r2SCAN gives an AgMgF₃(101̄4) slab (R3̄c) a surface formation energy of 0.68 J/m2.
r2SCAN gives a Hf₂GeN(101̄1) slab (P6₃/mmc) a surface formation energy of 1.53 J/m2.
r2SCAN predicts that a Zr₃O(101̄0) slab (P6₃22) has a surface formation energy of 1.89 J/m2.
r2SCAN+rVV10 gives an ordered Sn₀.₅Ge₀.₅Te(111) slab (Pm) a surface formation energy of 0.37 J/m2.
r2SCAN gives the (311) surface of C15 CaPd2 (Fd-3m) a surface formation energy of 1.24 J/m2.
r2SCAN+rVV10 predicts that an ordered Ta₀.₅Nb₁.₅InC(101̄0) slab (P3m1) has a surface formation energy of 2.17 J/m2.
r2SCAN predicts that an AgCd₂AlSe₄(110) slab (I4̄2m) has a surface formation energy of 0.40 J/m2.
r2SCAN+U gives a Ba₂MgMoO₆(110) slab (Fm3̄m) a surface formation energy of 1.10 J/m2.
r2SCAN+rVV10 predicts that a Ti₂Ga₂Al(100) slab (P4/m) has a surface formation energy of 1.96 J/m2.
r2SCAN predicts that the (100) surface of Cd2TeSe (P-4m2) has a surface formation energy of 0.30 J/m2.
r2SCAN+rVV10 predicts that an Ag₃SnTe₄(103) slab (I4̄2m) has a surface formation energy of 0.44 J/m2.
r2SCAN gives a Ba₄PdSn₁₁O₁₆(100) slab (Pm) (remark: perhaps lowered by a distortion) a surface formation energy of 0.40 J/m2.
r2SCAN gives an YMgSn₂(101) slab (I4̄2m) a surface formation energy of 0.92 J/m2.
r2SCAN predicts that a BaAgP(101̄2) slab (P6₃/mmc) has a surface formation energy of 0.65 J/m2.
r2SCAN predicts that the (130) surface of Y2Ni9Ga (Cmmm) has a surface formation energy of 2.06 J/m2.
r2SCAN predicts that a La₄Mg₃O₉(101) slab (Cc) has a surface formation energy of 0.86 J/m2.
r2SCAN predicts that a FeAl(210) slab (P4/mmm) has a surface formation energy of 2.06 J/m2.
r2SCAN predicts that a tetragonal Fe₂B(001) slab has a surface formation energy of 2.80 J/m2.
r2SCAN predicts that the (131) surface of Zr6ON5 (C2/m) has a surface formation energy of 1.51 J/m2.
r2SCAN gives a Hf₅Te(001) slab (C2/m) a surface formation energy of 1.07 J/m2.
r2SCAN+rVV10 predicts that an AgInSnSe₄(110) slab (I4̄) has a surface formation energy of 0.63 J/m2.
r2SCAN gives a CdRh₂O₄(111) slab (Fd3̄m) a surface formation energy of 1.77 J/m2.
PBEsol gives the (130) surface of Ti4BeN2 (Cmcm) a surface formation energy of 2.18 J/m2.
r2SCAN gives the (102) surface of UMoC2 (Pnma) a surface formation energy of 2.40 J/m2.
r2SCAN gives a BaAg₂In₂(010) slab (Pnma) a surface formation energy of 0.72 J/m2.
r2SCAN+rVV10 predicts that a Ho₂Te₃(001) slab (Fddd) has a surface formation energy of 0.55 J/m2.
r2SCAN gives a Na₂B₂Se₇(010) slab (C2/c) a surface formation energy of 0.14 J/m2.
r2SCAN predicts that an Ag₈Zn₂Ga(111) slab (C2/m) has a surface formation energy of 0.98 J/m2.
r2SCAN gives a MgSiTeO₆(0001) slab (P3̄1c) a surface formation energy of 1.03 J/m2.
r2SCAN+rVV10 gives the (101) surface of BiInTe (Pnma) a surface formation energy of 0.51 J/m2.
r2SCAN gives a Fe₃GaAl₂(0001) slab (P6₃/mmc) a surface formation energy of 1.77 J/m2.
r2SCAN gives a Mg₆Ni(221) slab (Cmcm) (treated as non-magnetic) a surface formation energy of 0.90 J/m2.